First-principles data

According to HSE06, monoclinic MgZnPN3 (space group Cc, #9) has a theoretical bandgap of 4.64 eV.
At the r²SCAN level, Zr3WRe5 (space group R-3m) shows a bulk modulus B0 of 258 GPa.
According to r²SCAN, rhombohedral bismuth scandate (space group R-3, #148) has a magnetic moment of 0.00 μ_B/atom.
According to r2SCAN+rVV10, hexagonal TiNb4Se8 (space group P63/mmc, #194) has a mean atomic volume of 20.6 Å³ per atom.
At the r²SCAN level, orthorhombic Zn4PS2Br (space group Pmn21, #31) shows a magnetic moment of 0.00 μ_B/atom.
At the HSE06 level, orthorhombic CaNdAlO4 (space group Pnma, #62) (remark: 4f moments left out) shows a magnetic moment of 0.00 μ_B/atom.
According to HSEsol, Li3Y7Ge2S8 (space group P1) has a theoretical Eg (direct) of 0.53 eV, a theoretical energy gap including spin-orbit interaction of 0.51 eV, a D_calc of 4.06 g/cm^3 and a formation energy with respect to competing phases of 59 meV per atom.
According to r²SCAN, La3CSb (space group Cmmm) (remark: the magnetic order is undecided) has a magnetic moment of 0.09 μ_B/atom.